DFT results

Within DFT-PBEsol, ordered Mg0.75Zn0.25O [No. 12] (strained +2.25% in shear between [100] and [010]) is found to have a m_e* of 0.31 m0.
PbFe2TiO6 [No. 146] was studied in PBE+U (remark: doubtful), where its m_e* equals 9.11 m0.